wurtzite Zn₀.₆₇Mg₀.₃₃O with scandium substituted on 12.5% of cation sites and a compensating cation-vacancy concentration of 6.25% of cation sites, stress-free, one quasi-random Zn23Mg16Sc6O48 cell, single domain by r²SCAN+rVV10 -> clamped-ion component C33 of the elastic tensor 243 GPa